gas-phase dissociative electron attachment e⁻ + AlCl(NHtBu) → AlCl + NHtBu⁻ by B2GP-PLYP-D3(BJ)//ωB97X-D3(BJ) (remark: not checked against measurements) → minimum energy thermochemically required for the reaction at 0 K 1.56 eV
gas-phase dissociative electron attachment e⁻ + Mo(NtBu)H2 → MoH2 + NtBu⁻ by CCSD(T)//ωB97X-D3(BJ) (remark: not checked against measurements; some of this molecule's thresholds have a large triples correction) → minimum energy thermochemically required for the reaction at 0 K 4.43 eV
H⁻ production by DEA to gas-phase SnH2(OH)2 with SnH(OH)2 as the neutral fragment by CCSD(T)//ωB97X-D3(BJ) (remark: not checked against measurements) → minimum energy thermochemically required for the reaction at 0 K 2.41 eV
gas-phase dissociative ionization e⁻ + AsH2(vinyl) → AsH2 + C2H3⁺ + 2 e⁻ by r2SCAN-D4//ωB97X-D3(BJ) (remark: not checked against measurements) → minimum energy thermochemically required for the reaction at 0 K 11.57 eV